First-principles data

Formula	Case	Theory	Remark	net atomic charge on the attacked Mg (Bader) [e]	Partial charge (Bader) on the leaving O [e]	AIM charge on the oxygen atom from the reactant molecule [e]	q_Bader(transferred H) [e]
amorphous CaMgSi2O6 network	reaction Mg-O + H2O → Mg-OH + H-O of one molecule with one Mg-O bond, at one 2.1 Å bond picked for a low transition state, with the attacked Mg bonded to 4 O, and the leaving O to 1 Si, 1 Mg and 2 Ca at angles of 92°, 97° and 110° to the bond, in the product	r2SCAN+rVV10	a learned potential made the glass; other bonds change too; the molecule falls apart with next to no barrier	1.70	-1.53	-1.43	0.66
amorphous MgSiO3 network	reaction Mg-O + H2O → Mg-OH + H-O of one molecule with one Mg-O bond, at one 1.97 Å bond picked for a low transition state and for a low product, with the attacked Mg bonded to 4 O, and the leaving O to 1 Si and 2 Mg at angles of 91° and 141° to the bond, with the molecule beside it, before it reacts	r2SCAN+rVV10	a learned potential made the glass; other bonds change too	1.69	-1.63	-1.40	0.65